Simulation summary

Q: What does BLYP give for ZnLu2Si2 in Immm, no. 71?
A: The D(E) averaged from about 0.2 eV below to about 0.2 eV above E_F is 0.616 states/eV per atom.

Q: What does HSE06+D3 give for TiHf2SSe5 in P3m1, no. 156 ((0001) in-plane biaxial strain of +0.5%)?
A: The a-axis lattice constant is 3.677 Å, the cell parameter along the c axis is 18.63 Å, the density ρ is 6.329 g/cc, the ⟨d_NN⟩ is 2.598 Å, the minimum distance from Se to its nearest neighbors is 2.572 Å and the maximum distance from Se to its first-shell neighbors is 2.659 Å.

Q: What does SG4 give for AuCs2P in Cmcm, no. 63?
A: The calculated electronic band gap is 0.6 eV.

Q: What does PBEsol give for Ir2Co2PtAl5 in C2/m?
A: The ΔE_f is -0.8 eV per atom.

Task: estimate the PBEsol result for CSi2 in P3m1.
Answer: D(E) averaged from about 0.4 eV below to about 0.4 eV above E_F 0.203 states/eV per atom

Q: What does EAM (force field) give for CuNi3Fe2 in P4/mmm, no. 123?
A: The elastic modulus C44 is 102.2 GPa, the Poisson's ratio from the Hill-averaged bulk and shear moduli is 0.311, the speed of sound (longitudinal, polycrystalline) is 5.062 km s⁻¹, the transverse acoustic velocity v_T in polycrystalline form is 2.650 km s⁻¹ and the Debye temperature from elastic constants is 392.6 K.

Task: estimate the PET-MAD-S 1.6 (machine-learned potential) result for AgAuPd6 in P4/mmm, no. 123.
Answer: Voigt–Reuss–Hill shear modulus 40.42 GPa, Hill-averaged Young's modulus 111.3 GPa, elastic modulus C11 180.3 GPa, elastic modulus C12 137.0 GPa, elastic modulus C13 134.4 GPa and elastic modulus C33 182.6 GPa

Q: What does r2SCAN give for Ni9CoSn2 in P4/mmm, no. 123?
A: The volume per atom is 12 Å³ per atom.

Q: What does PBEsol give for BaSrMgGa2Sb4 in Cm?
A: The volume per atom is 28 Å³ per atom.

Task: estimate the PET-OMat-S (machine-learned potential) result for Zn4HgS3Se2 in Imm2, no. 44.
Answer: Voigt–Reuss–Hill shear modulus 27.27 GPa, Hill-averaged Young's modulus 70.90 GPa, Poisson's ratio from the Hill-averaged bulk and shear moduli 0.300, speed of sound (longitudinal, polycrystalline) 4.277 km s⁻¹, transverse acoustic velocity v_T in polycrystalline form 2.287 km s⁻¹ and Debye temperature from elastic constants 268.1 K

Q: What does r2SCAN give for Au6PdTi in C2/m, no. 12?
A: The calculated electronic band gap is 0.0 eV.

Q: What does SevenNet-0 (machine-learned potential) give for Cd2BaCs2Te4 in C2/m, no. 12?
A: The ΔE_f is -1.1 eV per atom.

Q: What does PET-MAD-S 1.6 (machine-learned potential) give for Mg4CaBaSb4 in Cmme, no. 67?
A: The volume per atom is 29 Å³ per atom.

Task: estimate the HSE06 result for Ga3Al3S6TeSe2 in Cm, no. 8 ((001) in-plane biaxial strain of +1%).
Answer: a-axis lattice constant 13.05 Å, lattice parameter b 11.26 Å, cell parameter along the c axis 5.425 Å, density ρ 3.526 g/cc, ⟨d_NN⟩ 2.325 Å and minimum distance from Te to its nearest neighbors 2.517 Å

Task: estimate the AM05 result for Al3Rh5 in Cmmm, no. 65 ((001) in-plane biaxial strain of +1%).
Answer: D(E) averaged from about 0.2 eV below to about 0.2 eV above E_F 0.675 states/eV per atom

In experiments on NiF2 (P42/mnm), the ordered moment is 2 μB (tetragonal, for Ni, 23 K).
Task: estimate the HSE06 result for rutile-type NiF2 (remark: not the ground state).
Answer: orientationally averaged effective hole mass (harmonic average) 4.076 m₀ and max. atomic spin moment m_s 1.812 μB

Task: estimate the r2SCAN result for NbMg2N3 in C2/c, no. 15 (at the lattice parameters of Mg2SbN3).
Answer: compression modulus 135 GPa

Task: estimate the TM result for HgMgGe2P4 in I-4, no. 82 (-2.4% uniaxial deformation along [001]).
Answer: orientationally averaged effective hole mass (harmonic average) 0.299 m₀, E_strain 2.636 meV atom⁻¹ and uniaxial stress σ (positive in tension) -1.111 GPa

Task: estimate the SOGGA result for Fe3As in P63/mmc, no. 194 (ferromagnetic alignment).
Answer: volume per atom 11 Å³ per atom

Task: estimate the rMGGAC result for Y8Te3 in R-3m, no. 166.
Answer: D(E) averaged from about 0.4 eV below to about 0.4 eV above E_F 0.984 states/eV per atom

As measured, W3Al2O12 (Pbcn) has a density of 5080 kg/m³.
Task: estimate the r2SCAN result for W3Al2O12 in Pbcn, no. 60.
Answer: density ρ 5.055 g/cc, ⟨d_NN⟩ 1.781 Å, a-axis lattice constant 12.61 Å, lattice parameter b 9.075 Å, cell parameter along the c axis 9.158 Å and mean bond length between the Al site and its 6 nearest neighbours 1.887 Å

Task: estimate the optB86b-vdW result for Au5Mo in Cmmm, no. 65 (at the lattice parameters of MoRh5).
Answer: magnetic moment 0.1 μ_B/atom

Q: What does r2SCAN+D3(BJ)-ATM give for Al2ScCu3Se6 in C2, no. 5?
A: The orientationally averaged effective hole mass (harmonic average) is 0.642 m₀.

Q: What does WC give for LaSH in P-6m2, no. 187?
A: The minimum optical phonon frequency ω_min at the Γ point (imaginary modes negative) is 207.3 cm-1.